Simulation summary

Compound; Space group; Method; Shear modulus [GPa]; Young's modulus E [GPa]
SrMg2Sb2; P-3m1; r²SCAN; 29; 71